Calculated properties

1. CsTi₂₄O₆N₂₁ [Cm, monoclinic], face: (1 3 6): r2SCAN meta-GGA {136} Wulff area fraction 28 %